Calculated properties

Compound, System, Method, Remark, Result
a vacancy of O at the 180° domain wall on (100) in polar orthorhombic (Pca21) HfO2, "with the tetragonal pattern kept and the polar layers in register, charge +2, defect at (0.25, 0.25, 0.25) of the non-polar parent's cell, 4-fold O site, one defect per 51 Å² of wall, wall moving with oxygen staying in its cation tetrahedron", HSE06 on r2SCAN+rVV10 geometries, "not checked against measurements; the fixed cell favours places midway through a step; depends on the cell's width; uncorrected for its images' field, which can attract the wall", barrier for the wall to step through the defect (easier direction) 0.045 eV; barrier for the wall to step through the defect (harder direction) 0.296 eV; highest overall climb for the wall to pass the defect (easier direction) 0.627 eV; highest overall climb for the wall to pass the defect (harder direction) 0.644 eV
wurtzite ZnO with Al replacing Zn at the 180° domain wall on (10-10), "the zigzag inversion boundary IDB*, charge +1, one defect per 101 Å² of wall, wall moving held flat", r2SCAN+rVV10, "not checked against measurements; uncorrected for its images' field, which can attract the wall", barrier for the wall to step through the defect (easier direction) 1.463 eV; barrier for the wall to step through the defect (harder direction) 1.620 eV; highest overall climb for the wall to pass the defect (easier direction) 1.620 eV; highest overall climb for the wall to pass the defect (harder direction) 1.622 eV
gallium vacancy located in the (21-30) 180° domain wall of wurtzite-structure GaN, "an IDB* with a kink every 2½ cells, whose step moves those kinks, charge -3, one defect per 87 Å² of wall", r2SCAN on r2SCAN+rVV10 geometries, "not checked against measurements; uncorrected for its images' field, which can attract the wall", barrier for the wall to step through the defect (easier direction) 0.365 eV; barrier for the wall to step through the defect (harder direction) 0.368 eV; highest overall climb for the wall to pass the defect (easier direction) 1.716 eV; highest overall climb for the wall to pass the defect (harder direction) 1.907 eV
wurtzite AlN with H replacing N at the 180° domain wall on (11-20), "the armchair inversion boundary, charge +2, one defect per 107 Å² of wall, wall moving held flat", LDA on r2SCAN+rVV10 geometries, "not checked against measurements; uncorrected for its images' field, which can attract the wall", barrier for the wall to step through the defect (easier direction) 1.623 eV; barrier for the wall to step through the defect (harder direction) 1.623 eV; highest overall climb for the wall to pass the defect (easier direction) 2.353 eV; highest overall climb for the wall to pass the defect (harder direction) 2.353 eV
Zr in place of Al at the 180° domain wall on (10-10) in wurtzite AlN, "the zigzag inversion boundary IDB*, charge +1, one defect per 185 Å² of wall, wall moving held flat", HSE06 on r2SCAN+rVV10 geometries, "not checked against measurements; uncorrected for its images' field, which can attract the wall", barrier for the wall to step through the defect (easier direction) 5.384 eV; barrier for the wall to step through the defect (harder direction) 5.409 eV; highest overall climb for the wall to pass the defect (easier direction) 5.995 eV; highest overall climb for the wall to pass the defect (harder direction) 5.996 eV
wurtzite ZnO with Mg replacing Zn at the 180° domain wall on (21-30), "an IDB* with a kink every 2½ cells, whose step moves those kinks, charge 0, one defect per 89 Å² of wall", HSE06 on r2SCAN+rVV10 geometries, not checked against measurements, barrier for the wall to step through the defect (easier direction) 0.494 eV; barrier for the wall to step through the defect (harder direction) 0.495 eV; highest overall climb for the wall to pass the defect (easier direction) 0.500 eV; highest overall climb for the wall to pass the defect (harder direction) 0.502 eV; barrier for the same area of wall without the defect 0.486 eV
wurtzite GaN with Al replacing Ga at the 180° domain wall on (21-30), "an IDB* with a kink every 2½ cells, whose step moves those kinks, charge 0, one defect per 87 Å² of wall", r2SCAN+rVV10, not checked against measurements, barrier for the wall to step through the defect (easier direction) 1.275 eV; barrier for the wall to step through the defect (harder direction) 1.275 eV; highest overall climb for the wall to pass the defect (easier direction) 1.275 eV; highest overall climb for the wall to pass the defect (harder direction) 1.275 eV; barrier for the same area of wall without the defect 1.138 eV
nitrogen vacancy located in the (10-10) 180° domain wall of wurtzite-structure AlN, "the zigzag inversion boundary IDB*, charge +3, one defect per 93 Å² of wall, wall moving held flat", LDA on r2SCAN+rVV10 geometries, "not checked against measurements; uncorrected for its images' field, which can attract the wall", barrier for the wall to step through the defect (easier direction) 1.977 eV; barrier for the wall to step through the defect (harder direction) 2.980 eV; highest overall climb for the wall to pass the defect (easier direction) 3.531 eV; highest overall climb for the wall to pass the defect (harder direction) 3.704 eV
Sc in place of Ti at the 180° domain wall on (100) in tetragonal PbTiO3, "with a and b clamped to SrTiO3, charge -1, defect at (0.5, 0.5, 0.5) of the non-polar parent's cell, one defect per 65 Å² of wall, wall moving held flat", LDA on r2SCAN+rVV10 geometries, "not checked against measurements; uncorrected for its images' field, which can attract the wall; may not be converged with the cell's length", barrier for the wall to step through the defect (easier direction) 0.234 eV; barrier for the wall to step through the defect (harder direction) 0.235 eV; highest overall climb for the wall to pass the defect (easier direction) 0.470 eV; highest overall climb for the wall to pass the defect (harder direction) 0.471 eV
wurtzite AlN with Si replacing Al at the 180° domain wall on (21-30), "an IDB* with a kink every 2½ cells, whose step moves those kinks, at +4% biaxial strain across the polar axis, charge +1, one defect per 83 Å² of wall", HSE06 on r2SCAN+rVV10 geometries, "not checked against measurements; uncorrected for its images' field, which can attract the wall", barrier for the wall to step through the defect (easier direction) 1.238 eV; barrier for the wall to step through the defect (harder direction) 1.239 eV; highest overall climb for the wall to pass the defect (easier direction) 1.290 eV; highest overall climb for the wall to pass the defect (harder direction) 1.341 eV
N substituting for O at the 180° domain wall on (010) in ferroelectric orthorhombic (Pca2_1) HfO2, "with the tetragonal pattern reversed and the polar layers in register, which is locally Pbca, charge -1, defect at (0.25, 0.75, 0.25) of the non-polar parent's cell, 3-fold O site, one defect per 53 Å² of wall, wall moving with oxygen crossing the cation plane", r2SCAN+rVV10, "not checked against measurements; uncorrected for its images' field, which can attract the wall", barrier for the wall to step through the defect (easier direction) 0.817 eV; barrier for the wall to step through the defect (harder direction) 0.862 eV; highest overall climb for the wall to pass the defect (easier direction) 0.876 eV; highest overall climb for the wall to pass the defect (harder direction) 0.908 eV
F substituting for O at the 180° domain wall on (010) in ferroelectric orthorhombic (Pca2_1) Hf0.5Zr0.5O2, "with the tetragonal pattern kept and the polar layers in register, cations ordered in planes that alternate along c, charge +1, defect at (0.25, 0.75, 0.25) of the non-polar parent's cell, 3-fold O site, one defect per 53 Å² of wall, wall moving with oxygen staying in its cation tetrahedron", HSE06 on r2SCAN+rVV10 geometries, "not checked against measurements; uncorrected for its images' field, which can attract the wall", barrier for the wall to step through the defect (easier direction) 0.199 eV; barrier for the wall to step through the defect (harder direction) 0.212 eV; highest overall climb for the wall to pass the defect (easier direction) 0.213 eV; highest overall climb for the wall to pass the defect (harder direction) 0.222 eV
niobium substituting for titanium at the 180-degree domain wall on (100) in tetragonal PbTiO3, "with a and b clamped to SrTiO3, charge +1, defect at (0.5, 0.5, 0.5) of the non-polar parent's cell, one defect per 65 Å² of wall, wall moving held flat", r2SCAN on r2SCAN+rVV10 geometries, "not checked against measurements; uncorrected for its images' field, which can attract the wall", barrier for the wall to step through the defect (easier direction) 0.322 eV; barrier for the wall to step through the defect (harder direction) 0.323 eV; highest overall climb for the wall to pass the defect (easier direction) 0.359 eV; highest overall climb for the wall to pass the defect (harder direction) 0.360 eV
missing O atom at the (010) 180° domain wall of ferroelectric orthorhombic ZrO2 (space group Pca2₁), "with the tetragonal pattern kept and the polar layers in register, charge 0, defect at (0.25, 0.75, 0.25) of the non-polar parent's cell, 3-fold O site, one defect per 54 Å² of wall, wall moving with oxygen staying in its cation tetrahedron", r2SCAN on r2SCAN+rVV10 geometries, not checked against measurements, barrier for the wall to step through the defect (easier direction) 0.014 eV; barrier for the wall to step through the defect (harder direction) 0.136 eV; highest overall climb for the wall to pass the defect (easier direction) 0.242 eV; highest overall climb for the wall to pass the defect (harder direction) 0.243 eV; barrier for the same area of wall without the defect 0.056 eV
wurtzite GaN with Hf replacing Ga at the 180° domain wall on (21-30), "an IDB* with a kink every 2½ cells, whose step moves those kinks, charge +1, one defect per 87 Å² of wall", HSE06 on r2SCAN+rVV10 geometries, "not checked against measurements; uncorrected for its images' field, which can attract the wall", barrier for the wall to step through the defect (easier direction) 0.798 eV; barrier for the wall to step through the defect (harder direction) 0.803 eV; highest overall climb for the wall to pass the defect (easier direction) 1.252 eV; highest overall climb for the wall to pass the defect (harder direction) 1.278 eV
Y in place of Hf at the 180° domain wall on (010) in polar orthorhombic (Pca21) HfO2, "with the tetragonal pattern reversed and the polar layers in register, which is locally Pbca, charge -1, defect at (0, 0, 0) of the non-polar parent's cell, one defect per 53 Å² of wall, wall moving with oxygen staying in its cation tetrahedron", r2SCAN on r2SCAN+rVV10 geometries, "not checked against measurements; uncorrected for its images' field, which can attract the wall", barrier for the wall to step through the defect (easier direction) 1.924 eV; barrier for the wall to step through the defect (harder direction) 1.958 eV; highest overall climb for the wall to pass the defect (easier direction) 2.244 eV; highest overall climb for the wall to pass the defect (harder direction) 2.285 eV
Al substituting for Hf at the 180° domain wall on (110) in ferroelectric orthorhombic (Pca2_1) HfO2, "with the tetragonal pattern reversed and the polar layers in register, charge -1, defect at (0, 0, 0) of the non-polar parent's cell, one defect per 73 Å² of wall, wall moving with oxygen crossing the cation plane", r2SCAN on r2SCAN+rVV10 geometries, "not checked against measurements; depends on the cell's width; a lower path may be missing; uncorrected for its images' field, which can attract the wall", barrier for the wall to step through the defect (easier direction) 0.326 eV; barrier for the wall to step through the defect (harder direction) 0.503 eV; highest overall climb for the wall to pass the defect (easier direction) 0.478 eV; highest overall climb for the wall to pass the defect (harder direction) 0.503 eV
"(Mg_Al, O_N) defect pair at the 180° domain wall parallel to (21-30) in hexagonal wurtzite AlN", "an IDB* with a kink every 2½ cells, whose step moves those kinks, charge 0, defect at (0.333, 0.667, 0) and (0.333, 0.667, -0.5) of the non-polar parent's cell, one defect per 82 Å² of wall", LDA on r2SCAN+rVV10 geometries, not checked against measurements, barrier for the wall to step through the defect (easier direction) 0.472 eV; barrier for the wall to step through the defect (harder direction) 0.764 eV; highest overall climb for the wall to pass the defect (easier direction) 1.160 eV; highest overall climb for the wall to pass the defect (harder direction) 1.557 eV; barrier for the same area of wall without the defect 0.976 eV
Gd substituting for Hf at the 180° domain wall on (100) in ferroelectric orthorhombic (Pca2_1) HfO2, "with the tetragonal pattern reversed and the polar layers in register, charge -1, defect at (0, 0, 0) of the non-polar parent's cell, one defect per 51 Å² of wall, wall moving with oxygen crossing the cation plane", HSE06 on r2SCAN+rVV10 geometries, "not checked against measurements; uncorrected for its images' field, which can attract the wall", barrier for the wall to step through the defect (easier direction) 0.038 eV; barrier for the wall to step through the defect (harder direction) 0.268 eV; highest overall climb for the wall to pass the defect (easier direction) 0.349 eV; highest overall climb for the wall to pass the defect (harder direction) 0.350 eV
wurtzite AlN with Lu replacing Al at the 180° domain wall on (11-20), "the armchair inversion boundary, charge 0, one defect per 107 Å² of wall, wall moving held flat", r2SCAN on r2SCAN+rVV10 geometries, not checked against measurements, barrier for the wall to step through the defect (easier direction) 1.876 eV; barrier for the wall to step through the defect (harder direction) 1.876 eV; highest overall climb for the wall to pass the defect (easier direction) 2.149 eV; highest overall climb for the wall to pass the defect (harder direction) 2.149 eV; barrier for the same area of wall without the defect 2.048 eV
wurtzite GaN with As replacing N at the 180° domain wall on (10-10), "the zigzag inversion boundary IDB*, charge 0, one defect per 99 Å² of wall, wall moving held flat", LDA on r2SCAN+rVV10 geometries, not checked against measurements, barrier for the wall to step through the defect (easier direction) 3.524 eV; barrier for the wall to step through the defect (harder direction) 3.557 eV; highest overall climb for the wall to pass the defect (easier direction) 3.679 eV; highest overall climb for the wall to pass the defect (harder direction) 3.702 eV; barrier for the same area of wall without the defect 3.459 eV
wurtzite AlN with Cd replacing Al at the 180° domain wall on (10-10), "the zigzag inversion boundary IDB*, charge -1, one defect per 93 Å² of wall, wall moving held flat", HSE06 on r2SCAN+rVV10 geometries, "not checked against measurements; uncorrected for its images' field, which can attract the wall", barrier for the wall to step through the defect (easier direction) 3.273 eV; barrier for the wall to step through the defect (harder direction) 3.554 eV; highest overall climb for the wall to pass the defect (easier direction) 3.537 eV; highest overall climb for the wall to pass the defect (harder direction) 3.583 eV
La in place of Zr paired with a vacancy of O at the 180° domain wall on (010) in polar orthorhombic (Pca21) ZrO2, "with the tetragonal pattern reversed and the polar layers in register, which is locally Pbca, charge +1, defect at (0, 0, 0) and (0.25, -0.25, 0.25) of the non-polar parent's cell, 3-fold O site, one defect per 54 Å² of wall, wall moving with oxygen crossing the cation plane", r2SCAN+rVV10, "not checked against measurements; the defect's form is only metastable; uncorrected for its images' field, which can attract the wall", barrier for the wall to step through the defect (easier direction) 0.647 eV; barrier for the wall to step through the defect (harder direction) 0.823 eV; highest overall climb for the wall to pass the defect (easier direction) 0.818 eV; highest overall climb for the wall to pass the defect (harder direction) 0.891 eV
"(Sc_Ga, O_N) defect pair at the 180° domain wall parallel to (21-30) in hexagonal wurtzite GaN", "an IDB* with a kink every 2½ cells, whose step moves those kinks, charge +1, defect at (0.333, 0.667, 0) and (0.333, 0.667, -0.5) of the non-polar parent's cell, one defect per 87 Å² of wall", r2SCAN+rVV10, "not checked against measurements; uncorrected for its images' field, which can attract the wall", barrier for the wall to step through the defect (easier direction) 0.689 eV; barrier for the wall to step through the defect (harder direction) 0.861 eV; highest overall climb for the wall to pass the defect (easier direction) 1.287 eV; highest overall climb for the wall to pass the defect (harder direction) 1.541 eV
Zr in place of Hf at the 180° domain wall on (010) in polar orthorhombic (Pca21) HfO2, "with the tetragonal pattern kept and the polar layers in register, at -1% biaxial strain across the polar axis, charge 0, defect at (0, 0, 0) of the non-polar parent's cell, one defect per 53 Å² of wall, wall moving with oxygen staying in its cation tetrahedron", r2SCAN+rVV10, not checked against measurements, barrier for the wall to step through the defect (easier direction) 0.165 eV; barrier for the wall to step through the defect (harder direction) 0.205 eV; highest overall climb for the wall to pass the defect (easier direction) 0.247 eV; highest overall climb for the wall to pass the defect (harder direction) 0.252 eV; barrier for the same area of wall without the defect 0.213 eV
wurtzite AlN with In replacing Al at the 180° domain wall on (21-30), "an IDB* with a kink every 2½ cells, whose step moves those kinks, charge 0, one defect per 82 Å² of wall", HSE06 on r2SCAN+rVV10 geometries, not checked against measurements, barrier for the wall to step through the defect (easier direction) 0.963 eV; barrier for the wall to step through the defect (harder direction) 0.975 eV; highest overall climb for the wall to pass the defect (easier direction) 1.260 eV; highest overall climb for the wall to pass the defect (harder direction) 1.269 eV; barrier for the same area of wall without the defect 1.011 eV
W substituting for Hf at the 180° domain wall on (010) in ferroelectric orthorhombic (Pca2_1) HfO2, "with the tetragonal pattern reversed and the polar layers in register, which is locally Pbca, charge +2, defect at (0, 0, 0) of the non-polar parent's cell, one defect per 53 Å² of wall, wall moving with oxygen crossing the cation plane", r2SCAN on r2SCAN+rVV10 geometries, "not checked against measurements; uncorrected for its images' field, which can attract the wall", barrier for the wall to step through the defect (easier direction) 0.973 eV; barrier for the wall to step through the defect (harder direction) 1.015 eV; highest overall climb for the wall to pass the defect (easier direction) 1.193 eV; highest overall climb for the wall to pass the defect (harder direction) 1.195 eV
wurtzite ZnO with Ti replacing Zn at the 180° domain wall on (21-30), "an IDB* with a kink every 2½ cells, whose step moves those kinks, charge +2, one defect per 89 Å² of wall", PBEsol on r2SCAN+rVV10 geometries, "not checked against measurements; uncorrected for its images' field, which can attract the wall", barrier for the wall to step through the defect (easier direction) 0.191 eV; barrier for the wall to step through the defect (harder direction) 0.197 eV; highest overall climb for the wall to pass the defect (easier direction) 0.630 eV; highest overall climb for the wall to pass the defect (harder direction) 0.630 eV
Si substituting for Hf at the 180° domain wall on (010) in ferroelectric orthorhombic (Pca2_1) Hf0.5Zr0.5O2, "with the tetragonal pattern reversed and the polar layers in register, which is locally Pbca, cations ordered in planes that alternate along c, charge 0, defect at (0, 0, 0) of the non-polar parent's cell, one defect per 53 Å² of wall, wall moving with oxygen crossing the cation plane", r2SCAN on r2SCAN+rVV10 geometries, not checked against measurements, barrier for the wall to step through the defect (easier direction) 0.395 eV; barrier for the wall to step through the defect (harder direction) 0.831 eV; highest overall climb for the wall to pass the defect (easier direction) 1.180 eV; highest overall climb for the wall to pass the defect (harder direction) 1.193 eV; barrier for the same area of wall without the defect 0.774 eV
N substituting for O at the 180° domain wall on (010) in ferroelectric orthorhombic (Pca2_1) Hf0.5Zr0.5O2, "with the tetragonal pattern reversed and the polar layers in register, which is locally Pbca, cations ordered in planes that alternate along c, charge -1, defect at (0.25, 0.75, 0.25) of the non-polar parent's cell, 3-fold O site, one defect per 53 Å² of wall, wall moving with oxygen crossing the cation plane", PBEsol on r2SCAN+rVV10 geometries, "not checked against measurements; uncorrected for its images' field, which can attract the wall", barrier for the wall to step through the defect (easier direction) 0.729 eV; barrier for the wall to step through the defect (harder direction) 0.777 eV; highest overall climb for the wall to pass the defect (easier direction) 0.774 eV; highest overall climb for the wall to pass the defect (harder direction) 0.806 eV
Nb substituting for Hf at the 180° domain wall on (100) in ferroelectric orthorhombic (Pca2_1) HfO2, "with the tetragonal pattern kept and the polar layers in register, charge +1, defect at (0, 0, 0) of the non-polar parent's cell, one defect per 51 Å² of wall, wall moving with oxygen staying in its cation tetrahedron", r2SCAN on r2SCAN+rVV10 geometries, "not checked against measurements; the fixed cell favours places midway through a step; depends on the cell's width; uncorrected for its images' field, which can attract the wall", barrier for the wall to step through the defect (easier direction) 0.543 eV; barrier for the wall to step through the defect (harder direction) 0.545 eV; highest overall climb for the wall to pass the defect (easier direction) 0.543 eV; highest overall climb for the wall to pass the defect (harder direction) 0.545 eV
La_Hf–V_O complex at the 180° (010) domain wall in orthorhombic Pca2_1 Hf0.5Zr0.5O2, "with the tetragonal pattern reversed and the polar layers in register, which is locally Pbca, cations ordered in planes that alternate along c, charge +1, defect at (0, 0, 0) and (-0.25, -0.25, -0.25) of the non-polar parent's cell, 3-fold O site, one defect per 53 Å² of wall, wall moving with oxygen crossing the cation plane", LDA on r2SCAN+rVV10 geometries, "not checked against measurements; uncorrected for its images' field, which can attract the wall", barrier for the wall to step through the defect (easier direction) 0.584 eV; barrier for the wall to step through the defect (harder direction) 1.789 eV; highest overall climb for the wall to pass the defect (easier direction) 0.855 eV; highest overall climb for the wall to pass the defect (harder direction) 2.079 eV